{"compound": "MgCd5S6", "space_group": "P3m1", "system": "Se substituting for S (site 2 of 6), 1 in 18", "method": "HSE06", "theoretical widest gap near the Fermi level [eV]": 2.277, "theoretical gap between filled and empty levels [eV]": 2.277}
{"compound": "InSiTe3", "space_group": "P-31m", "method": "HISS", "theoretical widest gap near the Fermi level [eV]": 1.265, "theoretical gap between filled and empty levels [eV]": 1.265}
{"compound": "tetragonal Cs2ScCl5", "space_group": "P4/mmm, tetragonal", "method": "HSE06", "theoretical widest gap near the Fermi level [eV]": 5.069, "theoretical gap between filled and empty levels [eV]": 5.069}
{"compound": "monoclinic CsAsH", "space_group": "C2/m, monoclinic", "method": "mBEEF", "theoretical widest gap near the Fermi level [eV]": 1.215, "theoretical gap between filled and empty levels [eV]": 1.215}
{"compound": "orthorhombic BaLaNO", "space_group": "Pmc21, orthorhombic", "system": "substitutional phosphorus on the nitrogen site, 6.25% P-doped", "method": "WC", "theoretical widest gap near the Fermi level [eV]": 1.144, "theoretical gap between filled and empty levels [eV]": 1.144}
{"compound": "monoclinic CaV2O5", "space_group": "P21/m, monoclinic", "system": "substitutional chlorine on the oxygen site (next to 3 V), substituted fraction x = 1/20", "method": "DD-RSH-CAM", "theoretical widest gap near the Fermi level [eV]": 3.031, "theoretical gap between filled and empty levels [eV]": 3.031, "net spin moment of the cell [μB]": 1, "largest spin moment on one atom [μB]": 1.510}
{"compound": "KSnF3", "space_group": "P21/m", "system": "Sr substituting for K, 1 in 6", "method": "HSE06", "theoretical widest gap near the Fermi level [eV]": 2.196, "theoretical gap between filled and empty levels [eV]": 0.000}
{"compound": "MoBiF6", "space_group": "R-3", "system": "neutral Mo-on-Bi antisite, 32-atom cell", "method": "LDA", "remark": "doubtful", "theoretical widest gap near the Fermi level [eV]": 1.164, "theoretical gap between filled and empty levels [eV]": 1.164}